Computed values

| Formula | Case | Functional | Remark | Result |
|---|---|---|---|---|
| SiO2-on-silicon system with (110) substrate orientation | O atom (bonded to 1 H at 1.00 Å and 2 Si at 1.74 Å; bonded to the added H; 2.6 Å into the amorphous SiO2 from the interface) at interstitial H (charge +1; 3.0 Å into the amorphous SiO2 from the interface) in a stack | r²SCAN ΔSCF on HSE06 geometries | atoms' shifts narrowly missed their lab check; one small model of the interface | EB(O 1s, with defect) − EB(O 1s, same atom without defect) 3.58 eV |
| InGaZnO4 with an amorphous structure | O atom (of a hydroxyl; neighbours Ga at 1.94 Å (which has 5 O), Zn at 2.25 Å (5 O), In at 2.39 Å (5 O); H at 0.969 Å; 0.97 Å from the defect) at an O vacancy holding two H (charge +2; as one H on metal and a hydroxyl; the missing O was bonded to 3 In and 1 Zn; nearest metals In at 2.0 Å, In at 2.3 Å, In at 2.4 Å, Zn at 2.4 Å and Zn at 3.0 Å) | LAK ΔSCF on r²SCAN geometries | a learned potential made the glass; without the cell's charged background, about 0.2 eV higher per unit of positive charge | O 1s binding energy relative to the average for oxygen in the defect-free film 2.05 eV |
| α-quartz silica | Ge_Si–O_i complex, charge 0, atom: O with 1 O at 1.48 Å and 1 Ge at 1.77 Å, bonded to the defect's own O | r²SCAN ΔSCF | such values missed their lab check | O 1s core-level shift (CLS) referenced to the ideal bulk crystal 0.82 eV; O 1s initial-state CLS vs. defect-free bulk 1.68 eV; final-state contribution to the O 1s core-level shift relative to the perfect crystal -0.86 eV |
| amorphous 5:1:6 indium-gallium-zinc oxide | O atom (neighbours Ga at 1.86 Å (which has 4 O), In at 2.12 Å (5 O), In at 2.28 Å (6 O), In at 2.47 Å (5 O); 2.33 Å from the defect) at interstitial H (charge -1; as H on metal; nearest metals In at 1.9 Å, Zn at 1.9 Å, Zn at 2.4 Å, In at 2.5 Å and Ga at 3.2 Å) | HSE06 ΔSCF on r²SCAN geometries | not checked against measurements; a learned potential made the glass; usually not the lowest form at this charge; without the cell's charged background, about 0.2 eV higher per unit of positive charge | O 1s binding energy relative to the average for oxygen in the defect-free film 0.19 eV |
| CH3-terminated Si(111) (one CH3 per surface Si atom) | O atom (in H2O, which has no bond to the surface; bonded to 2 H) of reacted H2O2 (split into H2O (with no bond to the surface) and O (on Si)), adsorbate coverage of 0.87 per nm² | PBEsol ΔSCF on r²SCAN+rVV10 geometries | not checked against measurements; other products may be lower; less sure, as electrons probably drifted into a level that the hole pulls down | O 1s binding energy shift relative to the O atom bonded to H and O in gas-phase H2O2 -3.09 eV |
| amorphous SiO2 on amorphous InGaZnO4 | O atom (bonded to 1 H at 0.99 Å and 2 In at 2.03 to 2.08 Å; bonded to the added H; 1.2 Å into the amorphous InGaZnO4 from the interface) at an O vacancy with added H (charge +3; 1.8 Å into the amorphous InGaZnO4 from the interface) in a stack | r²SCAN ΔSCF on HSE06 geometries | atoms' shifts narrowly missed their lab check; one small model of the interface; includes a wider rearrangement of the stack; atoms move off their sites; the passivant doesn't stay bonded at the defect | EB(O 1s, with defect) − EB(O 1s, same atom without defect) 2.89 eV |
| hydroxylated m-HfO2(-111) with terminal and bridging OH coverages of 2.3 and 2.3 nm⁻² | O atom (bonded to Ru; one of 2 alike) of intact adsorbed RuO4, adsorbate coverage of 0.76 per nm² | HSE06 ΔSCF on r²SCAN+rVV10 geometries | not checked against measurements; less sure, as electrons probably drifted into a level that the hole pulls down | ΔBE(O 1s) vs. O bonded to Ru in RuO4(g) -2.98 eV |
| 2H-tungsten diselenide | N_Se–O_Se complex, 2H polytype, at the measured lattice, charge -1, atom: O with 3 W at 2.09 Å and 1 N at 2.40 Å, part of the defect | PBEsol ΔSCF on r²SCAN geometries | such values missed their lab check | O 1s core-level binding energy shift relative to substitutional O on the Se site in charge state 0 -0.73 eV |
| amorphous In-Ga oxide (In:Ga = 1:2) | O atom (neighbours Ga at 1.80 Å (which has 4 O), Ga at 1.88 Å (4 O), In at 2.13 Å (5 O); 1.42 Å from the defect) at an O vacancy (charge +2; the missing O was bonded to 1 In and 2 Ga; nearest metals Ga at 1.7 Å, Ga at 1.9 Å, In at 2.2 Å, In at 3.2 Å and Ga at 3.5 Å) | LAK ΔSCF on r²SCAN geometries | not checked against measurements; a learned potential made the glass; without the cell's charged background, about 0.2 eV higher per unit of positive charge | O 1s binding energy relative to the average for oxygen in the defect-free film 0.57 eV |
| clean α-Al2O3(0001) | O atom (in C2H7OSi; bonded to H and Si, and to Al of the surface) of reacted SiMe3(OH) (split into C2H7OSi (on Al and O) and CH3 (on Al)), adsorbate coverage of 0.73 per nm² | r²SCAN ΔSCF on r²SCAN+rVV10 geometries | not checked against measurements; other products may be lower | core-level O 1s binding-energy shift (relative to O bonded to H and Si in gaseous SiMe3(OH)) 1.09 eV; initial-state part of the O 1s shift (relative to O bonded to H and Si in gaseous SiMe3(OH)) 2.18 eV; final-state (screening) part of the O 1s shift (relative to O bonded to H and Si in gaseous SiMe3(OH)) -1.09 eV |
| amorphous SiO2 with an orthorhombic Hf0.5Zr0.5O2(100) overlayer | O atom (bonded to 2 Zr at 2.05 to 2.18 Å and 1 Hf at 2.06 Å; 2.5 Å from the defect's centre; 2.9 Å into the orthorhombic Hf0.5Zr0.5O2 from the interface) at an O vacancy (charge -2; 1.8 Å into the orthorhombic Hf0.5Zr0.5O2 from the interface) in a stack | r²SCAN ΔSCF on HSE06 geometries | atoms' shifts narrowly missed their lab check; one small model of the interface; the alloy is an ordered stand-in | EB(O 1s, with defect) − EB(O 1s, same atom without defect) -0.06 eV |
| HfO2/nitrided SiO2 on Si(001) | O atom (bonded to 3 Hf at 2.03 to 2.06 Å; 4.8 Å into the amorphous HfO2 from the SiO2/HfO2 interface nearest the channel's lower face) in a stack | PBEsol ΔSCF on HSE06 geometries | atoms' shifts narrowly missed their lab check; one small model of the interface; a final state kept from drawing electrons into an empty level; includes this model's interface dipole | O 1s BE shift (vs. mean line inside the a-SiO2 on top of the channel) -1.51 eV; initial-state contribution to the O 1s core-level shift relative to the mean line position inside the amorphous SiO2 on the upper face of the channel -0.39 eV; screening term in ΔEB(O 1s), with zero at the interior mean of the a-SiO2 film on the top surface of the channel -1.12 eV |